{"formula": "Fe5PtCoNi3", "sg": "P4mm", "case": "(001) in-plane biaxial strain of +1.6%", "xc": "optB88-vdW", "N(E) within ~0.2 eV of E_F [states/eV per atom]": 0.881, "spin polarization ratio near the Fermi energy [%]": -57.52, "largest on-site spin moment [μB]": 2.677}
{"formula": "YPd2Zn", "sg": "Pmma", "xc": "WC", "N(E) within ~0.2 eV of E_F [states/eV per atom]": 0.502}
{"formula": "RuRhNiCu", "sg": "Cmm2", "xc": "GGA-PBEsol", "N(E) within ~0.2 eV of E_F [states/eV per atom]": 1.455, "mean carrier speed at the Fermi energy [10⁵ m/s]": 2.584}
{"formula": "Ag5NiSn2", "sg": "R3m", "case": "on the lattice of Cu5NiSn2", "xc": "GGA-PBEsol", "N(E) within ~0.2 eV of E_F [states/eV per atom]": 0.260}
{"formula": "Tl2PBi", "sg": "I-42d", "case": "+1.5% shear strain between [001] and [110]", "xc": "r²SCAN", "N(E) within ~0.2 eV of E_F [states/eV per atom]": 0.094, "strain-induced change in total energy [meV per atom]": 0.508, "shear component of the stress tensor [GPa]": 0.325}
{"formula": "Pd2In3", "sg": "P-3m1", "case": "-3% biaxial strain in the (10-10) plane, other dimensions held", "xc": "GGA-PBEsol", "N(E) within ~0.2 eV of E_F [states/eV per atom]": 0.270, "mean biaxial stress (tension positive) [GPa]": -9.217}
{"formula": "Ba3Zn4Ge2", "sg": "C2/m", "xc": "GGA-PBEsol", "N(E) within ~0.2 eV of E_F [states/eV per atom]": 0.616}
{"formula": "Ag2Cd2InGa", "sg": "Pm", "case": "(001) in-plane biaxial strain of +2.4%", "xc": "optB88-vdW", "N(E) within ~0.2 eV of E_F [states/eV per atom]": 0.327}
{"formula": "GaPdMn2N", "sg": "P4/mmm", "case": "in the FePdMn2N lattice", "xc": "GGA-PBEsol", "remark": "doubtful", "N(E) within ~0.2 eV of E_F [states/eV per atom]": 0.666}
{"formula": "SnZn4Te5", "sg": "R-3m", "xc": "TASK", "N(E) within ~0.2 eV of E_F [states/eV per atom]": 0.093}
{"formula": "Hf4MgN2O", "sg": "P-6m2", "xc": "LAK", "N(E) within ~0.2 eV of E_F [states/eV per atom]": 0.274}
{"formula": "Ba2TaPbO6", "sg": "P4/mmm", "xc": "GGA-PBEsol", "N(E) within ~0.2 eV of E_F [states/eV per atom]": 0.078, "arithmetic mean of the Voigt and Reuss shear moduli [GPa]": 66.73, "Young's modulus E in the Hill approximation [GPa]": 170.7, "elastic stiffness constant C11 [GPa]": 284.2, "elastic stiffness constant C12 [GPa]": 74.19, "elastic stiffness constant C13 [GPa]": 58.51}
{"formula": "P2Se", "sg": "P-3m1", "xc": "HSE", "N(E) within ~0.2 eV of E_F [states/eV per atom]": 0.043}
{"formula": "CrB3", "sg": "R-3m", "xc": "SCAN+rVV10", "N(E) within ~0.2 eV of E_F [states/eV per atom]": 0.199}
{"formula": "full-Heusler MnCo2Si", "xc": "WC", "N(E) within ~0.2 eV of E_F [states/eV per atom]": 0.301, "mean carrier speed at the Fermi energy [10⁵ m/s]": 5.147, "spin polarization ratio near the Fermi energy [%]": 98.93, "largest on-site spin moment [μB]": 2.855, "experiment": "ordered moment 3.57 μB (Heusler, for Mn)"}
{"formula": "SrPdTl", "sg": "P-62m", "xc": "LDA", "remark": "doubtful", "N(E) within ~0.2 eV of E_F [states/eV per atom]": 0.425}
{"formula": "SnGeSi", "sg": "P-3m1", "xc": "HISS", "N(E) within ~0.2 eV of E_F [states/eV per atom]": 0.083}
{"formula": "BaVO2H", "sg": "P4/mmm", "xc": "GGA-PBEsol", "N(E) within ~0.2 eV of E_F [states/eV per atom]": 0.391, "spin polarization ratio near the Fermi energy [%]": 59.19, "arithmetic mean of the Voigt and Reuss shear moduli [GPa]": 83.42, "Young's modulus E in the Hill approximation [GPa]": 205.9, "elastic stiffness constant C11 [GPa]": 269.1, "elastic stiffness constant C12 [GPa]": 104.8}
{"formula": "Ta2Si", "sg": "I4/mcm", "case": "+1.6% uniaxial strain along [100], other dimensions held", "xc": "GGA-PBEsol", "N(E) within ~0.2 eV of E_F [states/eV per atom]": 0.562, "strain-induced change in total energy [meV per atom]": 4.202, "uniaxial stress σ (positive in tension) [GPa]": 5.365}
{"formula": "Zn7Cu", "sg": "Fmmm", "case": "(010) in-plane biaxial strain of -4.5%", "xc": "HSE", "remark": "doubtful: the k-mesh, or the interpolation on it, may be too coarse", "N(E) within ~0.2 eV of E_F [states/eV per atom]": 0.276}
{"formula": "B2 NiAl", "xc": "GGA-PBEsol", "N(E) within ~0.2 eV of E_F [states/eV per atom]": 0.418, "mean carrier speed at the Fermi energy [10⁵ m/s]": 7.283}
{"formula": "B2 CoGa", "sg": "Pm-3m", "case": "+3.6% uniaxial deformation along [001]", "xc": "HSE", "N(E) within ~0.2 eV of E_F [states/eV per atom]": 0.355, "mean carrier speed at the Fermi energy [10⁵ m/s]": 3.228}
{"formula": "WRu3CoSi5", "sg": "P4mm", "case": "(001) in-plane biaxial strain of +1.2%", "xc": "LDA", "N(E) within ~0.2 eV of E_F [states/eV per atom]": 0.479}
{"formula": "WOCl2", "sg": "C2/m", "case": "at p = 1.5 GPa", "xc": "r2SCAN+rVV10", "N(E) within ~0.2 eV of E_F [states/eV per atom]": 0.238}
{"formula": "MnPtRh2", "sg": "P4/mmm", "case": "at p = 2.5 GPa", "xc": "HSE", "N(E) within ~0.2 eV of E_F [states/eV per atom]": 0.615, "spin polarization ratio near the Fermi energy [%]": -5.93, "largest on-site spin moment [μB]": 4.311}
{"formula": "Y3NiZn2Al3", "sg": "P-62m", "case": "+2% uniaxial strain along [0001], other dimensions held", "xc": "LAK", "N(E) within ~0.2 eV of E_F [states/eV per atom]": 0.594}
{"formula": "Ga", "sg": "Fm-3m", "xc": "r²SCAN", "N(E) within ~0.2 eV of E_F [states/eV per atom]": 0.372, "mean carrier speed at the Fermi energy [10⁵ m/s]": 16.74, "energy difference ΔE with respect to the Pa-3 phase [meV per atom]": -22.89}
{"formula": "Au6ZnGa", "sg": "Cmmm", "case": "+2.25% shear deformation between [010] and [100]", "xc": "BLYP", "N(E) within ~0.2 eV of E_F [states/eV per atom]": 0.287}
{"formula": "Ga2AlP2As", "sg": "I4/mmm", "xc": "HSE", "N(E) within ~0.2 eV of E_F [states/eV per atom]": 0.355}
{"formula": "AgCuSe6", "sg": "C2/m", "xc": "r2SCAN-L", "N(E) within ~0.2 eV of E_F [states/eV per atom]": 0.355}
{"formula": "HfPdAu", "sg": "I4mm", "case": "in the HfPdCu lattice", "xc": "r²SCAN", "N(E) within ~0.2 eV of E_F [states/eV per atom]": 0.314, "mean carrier speed at the Fermi energy [10⁵ m/s]": 6.244, "arithmetic mean of the Voigt and Reuss shear moduli [GPa]": 84.61, "Young's modulus E in the Hill approximation [GPa]": 230.3, "elastic stiffness constant C11 [GPa]": 320.6, "elastic stiffness constant C12 [GPa]": 276.8}
{"formula": "Mo2Si", "sg": "P-31m", "xc": "r²SCAN", "N(E) within ~0.2 eV of E_F [states/eV per atom]": 0.421}